Calculated properties

1. Ga-substituted m-phase ZrO2 (P21/c) with a Ga cation fraction of 6.25% and a compensating O-vacancy fraction of 1.56%, clamped to the polar phase's (001) plane at 0% biaxial strain, in its own lowest orientation, one quasi-random Zr30Ga2O63 cell: r2SCAN (remark: not checked against measurements) energy relative to the polar Pca21 film -32.7 meV per formula unit